Calculated properties

amorphous InGaZnO4 cooled from the melt at 270 K/ps, Ga atom (with a share of the trapped electrons; neighbours O at 1.90, 1.95 and 1.97 Å; nearest metal In at 2.76 Å; 1.08 Å from the defect) at an O vacancy (charge 0; the missing O was bonded to 2 In and 1 Ga; nearest metals Ga at 1.1 Å, In at 2.0 Å, In at 3.0 Å, Zn at 3.2 Å and In at 3.6 Å) by r2SCAN (remark: a learned potential made the glass; includes a lasting rearrangement of the glass) -> defect-induced increase in the s-electron population of the atom's sphere 0.11